| Formula | Symmetry | Case | Method | Shortest Ag–Ga bond length, q = +1 [angstrom] |
|---|---|---|---|---|
| ordered Ga<sub>0.5</sub>Al<sub>0.5</sub>Sb | P-4m2 | Ag at an interstitial site (Ag<sub>i</sub>), alloy with an ordered atomic arrangement | DD-RSH-CAM | 2.75 |